Simulation summary

PBEsol predicts that a neutral Ge-on-Si antisite in wurtzite SiGe (P63mc) (36-atom cell, Ge-rich) (remark: doubtful: it includes the strain energy of another functional's geometry) has a formation energy of 0.05 eV.

PBE+D3(BJ) gives BiSbSe3 (Cm, No. 8) a lattice constant a of 7.077 Å, a lattice constant b of 4.084 Å, a lattice constant c of 9.699 Å, a density of 6.933 g/cm³, a mean distance to the nearest neighbour of 2.864 Å and a mean distance from Se to its 3 nearest neighbours of 2.886 Å.

vdW-DF gives GeSn3Te4 (R3m, No. 160) (remark: doubtful: it includes the strain energy of another functional's geometry) a formation energy of -0.17 eV/atom.

PET-OMAD-S (machine-learned potential) predicts that InN4ScY2(11-20) surface (R-3m, No. 166) (6.8 Å thick film) has a surface energy of 2.01 J/m2.